formula	case	functional	remark	result
wurtzite-type GaN with gadolinium substituted on 8.33% of the cation sites	(0001) film, -2% biaxial strain, Ga44Gd4N48 SQS cell, homogeneous polarization switching via the h-BN-like structure	r²SCAN	not checked against measurements	polarisation switching barrier 571.2 meV per formula unit; E_reversed − E_initial (dopants fixed in place) 0.4 meV per formula unit
polar orthorhombic HfO2 (space group Pca2_1) with 6.25% of the cations replaced by Nb and 3.12% of the anions replaced by N	fully relaxed, one Hf30Nb2O62N2 SQS, uniform shift-across (SA) switching path through Pbcm, O passing through the cation planes	HSE06 on r2SCAN+rVV10 geometries	not checked against measurements	polarisation switching barrier 190.9 meV per formula unit
polar orthorhombic (Pca21) HfO2 with Sr on 3.12% of the cation sites and compensating vacancies on 1.56% of the O sites	(001) film at -2% biaxial strain, one quasi-random Hf31SrO63 cell, uniform polarization reversal with the polar and spacer layers swapping roles	GGA-PBEsol	not checked against measurements	polarisation switching barrier 80.1 meV per formula unit; E_reversed − E_initial (dopants fixed in place) 27.3 meV per formula unit; half of the polarisation reversal 2P_s along the c-axis 55.7 μC/cm2
Mg-doped wurtzite Al0.67Sc0.33N with 6.25% cation substitution and compensating N vacancies on 2.08% of N sites	0 GPa, one Al29Sc16Mg3N47 quasirandom supercell, spatially uniform +P to −P switching through P6_3/mmc	r²SCAN	not checked against measurements	polarisation switching barrier 83.9 meV per formula unit; E_reversed − E_initial (dopants fixed in place) 18.2 meV per formula unit
wurtzite-type GaN with erbium substituted on 50% of the cation sites	zero stress, single Ga24Er24N48 SQS, lowest-energy unconstrained switching path found, 48 f.u. reversed	DFT-LDA	not checked against measurements; the saddle is unconfirmed	polarisation switching barrier 48.2 meV per formula unit
polar orthorhombic (Pca21) ZrO2 with Sc on 6.25% of the cation sites and Nb on 6.25% of the cation sites	zero stress, single Zr28Sc2Nb2O64 SQS, lowest-energy unconstrained switching path found, 32 f.u. reversed	HSE06 on r2SCAN+rVV10 geometries	not checked against measurements; its saddle is one of uniform reversal	polarisation switching barrier 36.3 meV per formula unit
manganese-doped Hf0.5Zr0.5O2 in the polar Pca2_1 phase, Mn on 6.25% of cation sites with compensating V_O on 3.12% of O sites	zero external stress, one special quasi-random Hf15Zr15Mn2O62 cell, domain-wall-free switching with interchange of the spacer and polar layers	HSE06 on r2SCAN+rVV10 geometries	not checked against measurements	polarisation switching barrier 56.4 meV per formula unit
polar orthorhombic (Pca21) HfO2 with Bi on 12.5% of the cation sites and compensating vacancies on 3.12% of the O sites	stress-free, one quasi-random Hf28Bi4O62 cell, uniform polarization reversal with oxygen crossing the cation planes, through Pbcm	r²SCAN	not checked against measurements	polarisation switching barrier 192.0 meV per formula unit; E_reversed − E_initial (dopants fixed in place) 36.5 meV per formula unit; half of the polarisation reversal 2P_s along the c-axis 73.2 μC/cm2